DFT results

Calculations on Si4Ge3C (P-43m, #215) with r²SCAN (remark: doubtful: it includes the strain energy of another functional's geometry) yield an energy of mixing from SiC and SiGe in the F-43m structure of 283.8 meV/atom.